Calculated properties

Compound & Space group & Theory & Result & experiment \\
\hline
trigonal Ba$_{3}$MnO$_{9}$Ru$_{2}$ & P-3m1 & r²SCAN+U & electron mass (in the ab plane) 4.5 m_e & - \\
tetragonal AlCrIrO$_{6}$ & P4$_{2}$nm & r²SCAN+U & electron mass (in the ab plane) 2.9 m_e; electron mass (along c) 3.2 m_e & - \\
orthorhombic C$_{4}$FeK$_{2}$O$_{4}$ & Fddd & r2SCAN & electron mass (along a) 4.0 m_e; electron mass (along c) 5.1 m_e; electron mass (along b) 15 m_e & - \\
HgPuCl6 & C2/m & r²SCAN+rVV10 & electron mass (at 9° from [10−1]) 4.5 m_e; electron mass (at 9° from [101]) 8.3 m_e & - \\
monoclinic CeIn$_{3}$Te$_{6}$Y$_{2}$ & C2/m & r²SCAN+rVV10 & electron mass (along a) 5.2 m_e; electron mass (along b) 6.6 m_e; electron mass (normal to the ab plane) 11 m_e & - \\
monoclinic AgPu$_{2}$Rb$_{3}$S$_{6}$ & C2/m & r²SCAN+rVV10 & electron mass (along a) 6.7 m_e & - \\
triclinic C$_{5}$H$_{12}$MgN$_{2}$O$_{9}$ & P-1 & r²SCAN+rVV10 & electron mass (at 19° from c) 6.2 m_e; electron mass (at 30° from the normal to the bc plane) 19 m_e & - \\
triclinic C$_{12}$H$_{12}$N$_{2}$O$_{6}$ & P-1 & r²SCAN+rVV10 & electron mass (along a) 1.3 m_e & - \\
NaTlRuF6 & P312 & r2SCAN & electron mass (in the ab plane) 15 m_e; electron mass (along c) 14 m_e & - \\
triclinic C$_{22}$H$_{16}$N$_{2}$O & P1 & r²SCAN+rVV10 & electron mass (at 13° from a) 1.8 m_e; electron mass (at 12° from [110]) 5.2 m_e; electron mass (at 6° from the normal to the ab plane) 27 m_e & - \\
orthorhombic AsBa$_{5}$OSb$_{2}$ & Cmc2$_{1}$ & r²SCAN+rVV10 & electron mass (along c) 0.93 m_e; electron mass (along a) 8.8 m_e; electron mass (along b) 12 m_e & - \\
ThHTeI & R3m & r²SCAN+rVV10 & electron mass (in the ab plane) 1.0 m_e; electron mass (along c) 1.6 m_e & - \\
monoclinic Br$_{6}$K$_{2}$NaU & P2$_{1}$/c & r²SCAN+U & electron mass (at 12° from the normal to the ab plane) 45 m_e & - \\
monoclinic H$_{4}$Ni$_{5}$O$_{12}$V$_{2}$ & C2/m & r²SCAN+U & electron mass (at 22° from [10−1]) 7.9 m_e; electron mass (at 11° from [101]) 9.9 m_e; electron mass (along b) 11 m_e & - \\
C12H18N2S4 & P21/c & r²SCAN+rVV10 & electron mass (at 3° from c) 3.0 m_e; electron mass (along b) 10 m_e; electron mass (at 3° from the normal to the bc plane) 13 m_e & - \\
orthorhombic BrCl & Cmcm & r²SCAN+rVV10 & electron mass (along c) 1.1 m_e; electron mass (along b) 1.8 m_e; electron mass (along a) 7.1 m_e & - \\
triclinic C$_{18}$H$_{16}$B$_{2}$F$_{8}$N$_{4}$ & P-1 & r²SCAN+rVV10 & electron mass (at 20° from [10−1]) 3.0 m_e; electron mass (at 15° from [101]) 8.2 m_e; electron mass (at 9° from the normal to the ac plane) 32 m_e & - \\
monoclinic Rb$_{4}$S$_{5}$Sb$_{2}$ & Cm & r²SCAN+rVV10 & electron mass (along b) 0.96 m_e; electron mass (at 11° from [101]) 1.0 m_e; electron mass (at 3° from [10−1]) 6.0 m_e & - \\
monoclinic O$_{7}$P$_{4}$ & P2$_{1}$/c & r²SCAN+rVV10 & electron mass (along b) 1.1 m_e; electron mass (at 7° from the normal to the bc plane) 2.1 m_e; electron mass (at 7° from c) 4.4 m_e & - \\
trigonal Cu$_{2}$P$_{2}$Th & P-3m1 & r2SCAN & electron mass (in the ab plane) 0.45 m_e; electron mass (along c) 0.17 m_e & - \\
triclinic Nb$_{2}$NiO$_{6}$ & P1 & r²SCAN+U & electron mass (along [1−10]) 0.93 m_e; electron mass (at 5° from [111]) 4.8 m_e; electron mass (at 8° from [11−1]) 8.1 m_e & - \\
chalcopyrite In$_{0.5}$Ga$_{0.5}$Sb & - & r²SCAN+rVV10 & electron mass (in the ab plane) 0.024 m_e; electron mass (along c) 0.023 m_e & In0.5Ga0.5Sb (alloy, F-43m): electron mass = 0.058 m_e (polycrystal, 5.7e+18 carriers per cm³, 300 K, n-type), electron mass = 0.039 m_e (polycrystal, 1e+18 carriers per cm³, 300 K, n-type) \\
TlRuV2O8 & C2/m & r2SCAN & electron mass (along a) 1.1 m_e; electron mass (along b) 1.9 m_e & - \\
orthorhombic AlO$_{5}$ScSr$_{2}$ & Cmc2$_{1}$ & r2SCAN & electron mass (along a) 0.57 m_e; electron mass (along c) 0.78 m_e; electron mass (along b) 2.6 m_e & - \\